Simulation summary

- wurtzite AlN in P63mc, vacancy of N next to interstitial H, charge -1, spin 1/2, about C1 symmetry, nucleus: Al with 4 N at 1.87 to 1.89 Å, 3.08 Å from the atom with the most spin: DD-PBE0 on HSE06 geometries (remark: the isotropic part lacks core polarization) isotropic ²⁷Al hyperfine coupling a 20.1 MHz, axial ²⁷Al hyperfine coupling b (A∥ = a + 2b) 1.73 MHz
- α-Al2O3 in R-3c, Zr on Al's site, charge -1, spin 1, about C3 symmetry, nucleus: Al with 6 O at 1.82 to 2.01 Å, 3.45 Å from the atom with the most spin, mean of 3 alike: DD-PBE0 on HSE06 geometries (remark: the isotropic part lacks core polarization) isotropic ²⁷Al hyperfine coupling a 8.88 MHz, axial ²⁷Al hyperfine coupling b (A∥ = a + 2b) 0.65 MHz